Simulation summary

[Mg(C2H3O2)(H2O)5]⁺ dissolved in water, octahedral, singlet, ligand bound by 1 carboxyl O; ligand, in any protonation state: acetate
functional: ωB97M-V/SMD//B3LYP-D4 with no outer waters
Wiberg bond order from Mg to the ligand's carboxyl O: 0.12
lowest Wiberg bond order from Mg to water: 0.09
highest Wiberg bond order from Mg to water: 0.10